r2SCAN+U predicts that PdF2-type nickel fluoride has a compression modulus of 140 GPa. Measurements on NiF2 (P42/mnm) find a bulk modulus of 119 GPa.
r2SCAN predicts that cesium hydrogen selenate (P2$_{1}$/c) has a cesium electric field gradient (V$_{zz}$) of -2.25 ×10²¹ V/m², a Cs-site field-gradient asymmetry parameter of 0.80, a magnitude of the Cs quadrupole coupling constant of 0.186 MHz, a maximum cesium nuclear quadrupole resonance (NQR) frequency of 0.037 MHz, a hydrogen electric field gradient (V$_{zz}$) of 2.40 ×10²¹ V/m² and a H-site field-gradient asymmetry parameter of 0.17.
r2SCAN gives Ba$_{4}$PtTi$_{2}$O$_{10}$ (Cmce) a ratio of bulk modulus to shear modulus of 2.10, a longitudinal sound velocity of 5.06 km/s, a transverse elastic wave velocity v$_{t}$ of 2.73 km/s, an average acoustic velocity of 3.05 km/s, a Debye temperature θ$_{D}$ of 368 K and a κ$_{ph}$,min of 0.96 W/m·K.
r2SCAN predicts that MnRh$_{5}$ (Amm2) has a Drude plasma frequency of 4.15 eV, a root-mean-square Fermi velocity of 2.57 ×10⁵ m/s, a bulk resistivity × electron mean free path of 8.02 ×10⁻¹⁶ Ω m², a minimum plasma frequency of 3.28 eV, a ħω_p (max) of 4.72 eV and a ρλ product along the best axis of 6.67 ×10⁻¹⁶ Ω m².
r2SCAN+rVV10 gives Ra$_{2}$NpS$_{6}$ (P4$_{2}$/nmc) a Np-site μ$_{spin}$ magnitude (incl. SOC) of 2.79 Bohr magnetons and a spin contribution to the total magnetic moment with SOC of 2.87 μB per formula unit.
r2SCAN+U predicts that V$_{6}$O$_{11}$F (C2) has a C$_{46}$ of 31.6 GPa.
r2SCAN predicts that La2VPt3Ge4 (P-4m2) has a mean Bader charge on lanthanum atoms of 1.62 e, a mean Bader charge on vanadium atoms of 0.89 e, a mean Bader charge on platinum atoms of -1.29 e and a mean Bader charge on germanium atoms of -0.06 e.
HSE06 gives RbKCrS$_{3}$ (C2/c) a theoretical band gap E$_{g}$ of 1.1 eV.
r2SCAN+U gives BiNi$_{2}$BP$_{2}$O$_{10}$ (P2$_{1}$/m) a compression modulus of 121 GPa.
r2SCAN predicts that Sc$_{3}$PdSi$_{3}$ (C2/m) has an interband imaginary permittivity ε″ at 0.5 eV of 61, an interband imaginary permittivity ε″ at 0.75 eV of 42, an interband imaginary permittivity ε″ at 1 eV of 30, an interband imaginary permittivity ε″ at 1.25 eV of 16, an interband imaginary permittivity ε″ at 1.5 eV of 14 and an interband imaginary permittivity ε″ at 2 eV of 16.
r2SCAN gives CrB-type calcium monosilicide a N_3d(E$_{F}$) of Ca in states/(eV·Ca atom) of 0.42 and a N_3p(E$_{F}$) of Si in states/(eV·Si atom) of 0.19.
r2SCAN+rVV10 gives NaTl$_{2}$InBr$_{6}$ (R$\bar{3}$) a convex hull distance ΔE$_{hull}$ of 23 meV per atom, a cohesive energy (E$_{coh}$) of 2.87 eV per atom, a crystal density of 5.40 g cm⁻³ and a formation enthalpy with spin-orbit coupling of -1.096 eV per atom.
r2SCAN shifted to the HSE06 gap predicts that Sm$_{2}$EuBeO$_{5}$ (P2$_{1}$/c) (remark: 4f levels left out) has a theoretical absorption onset relative to the band gap of 0.13 eV, an energy at which direct absorption first reaches 10 per micrometre of 3.22 eV, an optical absorption coefficient for vertical transitions at a wavelength of 589 nm of 0.00 per μm and an ideal solar cell efficiency η (thickness L = 0.5 μm, direct absorption) of 9.7 %.
r2SCAN+U gives CuMnO$_{3}$ (P$\bar{1}$) a theoretical minimum vertical gap between the valence and conduction bands of 0.31 eV.
r2SCAN gives YV2Fe10 (Immm) an yttrium electric field gradient (V$_{zz}$) of 2.49 ×10²¹ V/m², an Y-site field-gradient asymmetry parameter of 0.15, a vanadium electric field gradient (V$_{zz}$) of 3.25 ×10²¹ V/m², a V-site field-gradient asymmetry parameter of 0.95, a magnitude of the V quadrupole coupling constant of 4.09 MHz and a maximum vanadium nuclear quadrupole resonance (NQR) frequency of 0.792 MHz.
r2SCAN gives LaAg$_{6}$Zn$_{2}$ (P4/mmm) a magnitude of the Zn quadrupole coupling constant of 5.70 MHz and a maximum zinc nuclear quadrupole resonance (NQR) frequency of 1.71 MHz.